(01-18)-oriented ZrHf2CaN4 surface in R-3m, no. 166 | DFT (r2SCAN) | surface energy σ: 1.68 J/m2
(0001)-oriented Y2Po3 surface in R-3m, no. 166 | DFT (r2SCAN) | surface energy σ: 0.04 J/m2
(100)-oriented Al9ScRb2C2Se12 surface in P-4m2, no. 115 | DFT (r2SCAN) | surface energy σ: 0.68 J/m2
(011)-oriented ordered MgIn0.5Al1.5Te2Se2 surface in P2, no. 3 | r2SCAN+rVV10 | surface energy σ: 0.54 J/m2
(151)-oriented Cu2Ni13V3 surface in Cmmm, no. 65 | DFT (r2SCAN) | surface energy σ: 2.56 J/m2
KScO2 in R-3m, (10-11) surface | DFT (r2SCAN) (remark: may be polar) | surface energy σ: 1.44 J/m2
(001)-oriented Ti8LaCa6LiO24 surface in Pm, no. 6 | DFT (r2SCAN) | surface energy σ: 1.16 J/m2
(311)-oriented Fe4HfSc surface in F-43m, no. 216 | DFT (r2SCAN) | surface energy σ: 2.33 J/m2
(10-11)-oriented WZr2HfC4 surface in P63mc, no. 186 | DFT (r2SCAN) | surface energy σ: 2.78 J/m2
RbSbO3 in P6322, (0001) surface | r2SCAN+rVV10 | surface energy σ: 0.29 J/m2
W2Co3Si in P63/mmc, (11-23) surface, no spin | DFT (PBEsol) | surface energy σ: 3.40 J/m2
Cs3RbPtTe in Pmn21, (012) surface | r2SCAN+rVV10 | surface energy σ: 0.31 J/m2
gallium vanadate (GaVO4) in Cmcm, no. 63, (010) facet | DFT (r2SCAN) | surface energy σ: 0.61 J/m2
CaCu5-type YCu5 in P6/mmm, (20-21) surface | DFT (r2SCAN) | surface energy σ: 1.57 J/m2
Mg13Cd4In2Te18 in Pmm2, (010) surface | DFT (r2SCAN) | surface energy σ: 0.21 J/m2
(110)-oriented AlReTi2 surface in Fm-3m, no. 225 | DFT (PBEsol) | surface energy σ: 2.25 J/m2